Computed values

We ran GGA-PBEsol on the (111) surface plane of antifluorite dilithium sulfide (16.4 Å slab) and found that its average nearest-neighbor distance ⟨dNN⟩ is 2.449 angstrom. We ran GGA-PBE on the (110) surface plane of MnFeNi2 (space group P4/mmm) (3.7 Å slab) and found that its average nearest-neighbor distance ⟨dNN⟩ is 2.439 angstrom, its separation of the film's two opposite outermost atomic planes is 2.113 angstrom and its shortest interatomic distance d_min is 2.406 angstrom. When the (100) surface plane of ramsdellite manganese(IV) oxide (4.5 Å slab) is calculated with LDA (remark: not the ground state), the average nearest-neighbor distance ⟨dNN⟩ is 1.783 angstrom, the separation of the film's two opposite outermost atomic planes is 3.784 angstrom and the shortest interatomic distance d_min is 1.782 angstrom. When the (11-20) surface plane of ordered In0.5Ga0.5P0.5As0.5 (space group R3m) (8.1 Å slab) is calculated with GGA-PBEsol, the average nearest-neighbor distance ⟨dNN⟩ is 2.429 angstrom, the separation of the film's two opposite outermost atomic planes is 7.097 angstrom and the shortest interatomic distance d_min is 2.351 angstrom. When the (100) surface plane of θ-Al2Cu (space group I4/mcm) (12.1 Å slab) is calculated with GGA-PBE, the average nearest-neighbor distance ⟨dNN⟩ is 2.523 angstrom, the separation of the film's two opposite outermost atomic planes is 10.65 angstrom and the shortest interatomic distance d_min is 2.443 angstrom. When the (100) surface of InGaAsSb (space group Pmm2) (15.3 Å film) is calculated with GGA-PBE, the average nearest-neighbor distance ⟨dNN⟩ is 2.631 angstrom, the separation of the film's two opposite outermost atomic planes is 14.18 angstrom and the shortest interatomic distance d_min is 2.469 angstrom. We ran LDA on the (11-20) surface plane of alpha-NaFeO2-type SrHfN2 (space group R-3m) (8.2 Å slab) and found that its average nearest-neighbor distance ⟨dNN⟩ is 2.224 angstrom, its separation of the film's two opposite outermost atomic planes is 7.160 angstrom and its shortest interatomic distance d_min is 2.041 angstrom. When the (001) surface plane of baddeleyite-type titanium(IV) oxide (7.5 Å slab) is calculated with GGA-PBE, the average nearest-neighbor distance ⟨dNN⟩ is 1.834 angstrom, the separation of the film's two opposite outermost atomic planes is 6.868 angstrom and the shortest interatomic distance d_min is 1.782 angstrom. When the (100) surface plane of PtNiAl2 (space group Pmn2_1) (8.3 Å slab) is calculated with GGA-PBE, the average nearest-neighbor distance ⟨dNN⟩ is 2.495 angstrom, the separation of the film's two opposite outermost atomic planes is 6.199 angstrom and the shortest interatomic distance d_min is 2.458 angstrom. When the (110) surface plane of ZrTi2N3 (space group I4/mmm) (8.8 Å slab) is calculated with GGA-PBE, the average nearest-neighbor distance ⟨dNN⟩ is 2.072 angstrom, the separation of the film's two opposite outermost atomic planes is 6.816 angstrom and the shortest interatomic distance d_min is 1.990 angstrom. When the (110) surface plane of sodium thallide (space group Pm-3m) (13.6 Å slab) is calculated with GGA-PBE, the average nearest-neighbor distance ⟨dNN⟩ is 3.299 angstrom, the separation of the film's two opposite outermost atomic planes is 11.43 angstrom and the shortest interatomic distance d_min is 3.239 angstrom. We ran GGA-PBEsol on the (110) surface plane of CsCl-type nickel monoaluminide (12.1 Å slab) and found that its average nearest-neighbor distance ⟨dNN⟩ is 2.447 angstrom, its separation of the film's two opposite outermost atomic planes is 10.30 angstrom and its shortest interatomic distance d_min is 2.388 angstrom. We ran GGA-PBE on the (010) surface plane of TiW2 (space group Cmmm) (13.5 Å slab) and found that its average nearest-neighbor distance ⟨dNN⟩ is 2.696 angstrom, its separation of the film's two opposite outermost atomic planes is 11.13 angstrom and its shortest interatomic distance d_min is 2.684 angstrom. We ran GGA-PBE on the (0001) surface plane of Mg3Au (space group P6_3/mmc) (12.8 Å slab) and found that its average nearest-neighbor distance ⟨dNN⟩ is 2.771 angstrom, its separation of the film's two opposite outermost atomic planes is 11.28 angstrom and its shortest interatomic distance d_min is 2.721 angstrom. We ran GGA-PBEsol on the (100) surface plane of NbWMoSi6 (space group Fmm2) (4.6 Å slab) and found that its average nearest-neighbor distance ⟨dNN⟩ is 2.516 angstrom, its separation of the film's two opposite outermost atomic planes is 2.677 angstrom and its shortest interatomic distance d_min is 2.475 angstrom. We ran GGA-PBEsol on the (010) surface plane of Al3PAsSb (space group Cm) (8.2 Å slab) and found that its average nearest-neighbor distance ⟨dNN⟩ is 2.415 angstrom, its separation of the film's two opposite outermost atomic planes is 6.998 angstrom and its shortest interatomic distance d_min is 2.326 angstrom. When the (110) surface plane of rutile hafnium dioxide (space group P4_2/mnm) (13.5 Å slab) is calculated with LDA, the average nearest-neighbor distance ⟨dNN⟩ is 1.992 angstrom, the separation of the film's two opposite outermost atomic planes is 12.96 angstrom and the shortest interatomic distance d_min is 1.926 angstrom. When the (010) surface plane of ordered Hf0.5Ti0.5Si (space group Pmc2_1) (10.3 Å slab) is calculated with GGA-PBE, the average nearest-neighbor distance ⟨dNN⟩ is 2.516 angstrom, the separation of the film's two opposite outermost atomic planes is 9.335 angstrom and the shortest interatomic distance d_min is 2.387 angstrom. When the (100) surface of Lu2Al2GeSi (space group Imm2) (7.9 Å film) is calculated with GGA-PBEsol, the average nearest-neighbor distance ⟨dNN⟩ is 2.590 angstrom, the separation of the film's two opposite outermost atomic planes is 6.891 angstrom and the shortest interatomic distance d_min is 2.423 angstrom. When the (10-10) surface of Ta2NbN3 (space group P-62m) (4.5 Å film) is calculated with GGA-PBEsol, the average nearest-neighbor distance ⟨dNN⟩ is 2.003 angstrom, the separation of the film's two opposite outermost atomic planes is 3.425 angstrom and the shortest interatomic distance d_min is 1.990 angstrom. We ran r²SCAN on the (100) surface of LiC (space group Immm) (9.1 Å film) and found that its average nearest-neighbor distance ⟨dNN⟩ is 1.712 angstrom, its separation of the film's two opposite outermost atomic planes is 7.121 angstrom and its shortest interatomic distance d_min is 1.250 angstrom. We ran r²SCAN on the (11-20) surface of PbCdSSe (space group P3m1) (4.1 Å film) and found that its average nearest-neighbor distance ⟨dNN⟩ is 2.700 angstrom, its separation of the film's two opposite outermost atomic planes is 2.818 angstrom and its shortest interatomic distance d_min is 2.624 angstrom. When the (100) surface of Zr2Ti3N5 (space group C2/m) (4.5 Å film) is calculated with GGA-PBE, the average nearest-neighbor distance ⟨dNN⟩ is 2.001 angstrom, the separation of the film's two opposite outermost atomic planes is 3.208 angstrom and the shortest interatomic distance d_min is 1.901 angstrom. We ran GGA-PBEsol on the (100) surface plane of NbCrC (space group P4/nmm) (6.2 Å slab) and found that its average nearest-neighbor distance ⟨dNN⟩ is 1.998 angstrom, its separation of the film's two opposite outermost atomic planes is 4.599 angstrom and its shortest interatomic distance d_min is 1.884 angstrom. When the (11-20) surface plane of Ga2AlN3 (space group P3m1) (9.5 Å slab) is calculated with GGA-PBEsol, the average nearest-neighbor distance ⟨dNN⟩ is 1.876 angstrom, the separation of the film's two opposite outermost atomic planes is 8.028 angstrom and the shortest interatomic distance d_min is 1.795 angstrom. When a 2D form of VSnS4 (space group P2/m) (number of layers: 1) is calculated with PBE+D3(BJ), the average nearest-neighbor distance ⟨dNN⟩ is 2.415 angstrom, the height difference Δz between the highest and lowest atoms is 2.895 angstrom, the lattice parameter a is 3.429 angstrom and the unit-cell parameter b is 6.223 angstrom. When the (10-10) surface plane of PtCu5 (space group P-3m1) (9.0 Å slab) is calculated with GGA-PBEsol, the average nearest-neighbor distance ⟨dNN⟩ is 2.486 angstrom, the separation of the film's two opposite outermost atomic planes is 7.911 angstrom and the shortest interatomic distance d_min is 2.444 angstrom. When the (110) surface plane of PdNi3 (space group Pmmm) (8.3 Å slab) is calculated with GGA-PBEsol, the average nearest-neighbor distance ⟨dNN⟩ is 2.442 angstrom, the separation of the film's two opposite outermost atomic planes is 6.418 angstrom and the shortest interatomic distance d_min is 2.388 angstrom. When the (001) surface plane of disilicon carbide (space group Fd-3m) (6.1 Å slab) is calculated with GGA-PBEsol, the average nearest-neighbor distance ⟨dNN⟩ is 1.980 angstrom, the separation of the film's two opposite outermost atomic planes is 3.968 angstrom and the shortest interatomic distance d_min is 1.974 angstrom. When a (010)-cut slab of CoPtSi2 (~12 Å thick, indexed on the ordered crystal's axes, outermost Pt replaced by Ni) is calculated with GGA-PBEsol, the average nearest-neighbor distance ⟨dNN⟩ is 2.267 angstrom, the height difference Δz between the highest and lowest atoms is 10.10 angstrom and the distance from a substituted site to the nearest host atom in the film is 2.226 angstrom. When the (11-20) surface plane of lutetium(III) fluoride (space group P-3m1) (7.7 Å slab) is calculated with GGA-PBE, the average nearest-neighbor distance ⟨dNN⟩ is 2.129 angstrom, the separation of the film's two opposite outermost atomic planes is 6.075 angstrom and the shortest interatomic distance d_min is 2.096 angstrom. We ran GGA-PBEsol on the (11-20) surface of Cd2ZnTe3 (space group P3m1) (9.0 Å film) and found that its average nearest-neighbor distance ⟨dNN⟩ is 2.677 angstrom, its separation of the film's two opposite outermost atomic planes is 7.424 angstrom and its shortest interatomic distance d_min is 2.578 angstrom.